Computed values

When an isolated sheet of Sb2SSeTe (space group #6) (2 ML) is calculated with HSE06@PBE (remark: doubtful), the ionisation energy is 4.92 eV.